Calculated properties

Crystal & Symmetry & Case & Functional & Interatomic separation r(Sn-As) for the 4 As atoms closest to Sn [Å] & Stretching force constant between tin and each of its 4 nearest arsenic atoms [eV/Å²] \\
\hline
cubic BAs & F-43m & Sn on B's site, charge +1 & DFT (r2SCAN) & 2.43 & 13.5 \\